Simulation summary

MnPt5Ni6 (P4/mmm), +2% biaxial strain in the (001) plane | r2SCAN | strain normal to the (001) plane -3.150 %
AsO4P (Pnma, #62), biaxially strained by -2.4% in the (001) plane, cell otherwise fixed | PBE+D3(BJ) | hole mass (harmonic mean over directions) 2.981 m_e | energy relative to the unstrained cell 6.809 meV/atom | mean in-plane stress, positive in tension -3.739 GPa
ordered In0.5Ga0.5 (I-4m2, #119) | RPBE (remark: doubtful: it includes the strain energy of another functional's geometry) | energy of formation 0.10 eV per atom
FePd (Pm-3m, #221), using the CoFe cell parameters | r2SCAN | net moment 1.70 μB per atom [experiment: unstrained FePd (disordered fcc, Fm-3m): saturation moment per atom = 1.5 μB (298 K, atomically disordered)]
Cr2F2GeO4 (Pnma, #62), using the V2GeO4F2 cell parameters | r2SCAN | largest spin moment on one atom 2.396 μB
AgAlSn (I4mm, #107) | MACE-MPA-0 (machine-learned potential) | lowest optical phonon at the zone centre (negative if imaginary) -33.17 cm⁻¹
tetragonal As2BaNi2 (I4/mmm, #139), (001)-plane biaxial strain: +2.25% | LDA | volume 18.9 Å³ per atom
AlBNSb (P-6m2, #187) | LDA | volume 16.4 Å³ per atom